compound & symmetry & theory & remark & energy of mixing from Sn2Ge2SSe3 and Sn2Ge2STe3 in the Pm structure [meV/atom] \\
\hline
Sn2Ge2STeSe2 & Pm & PBE0 & doubtful: it includes the strain energy of another functional's geometry & -3.704 \\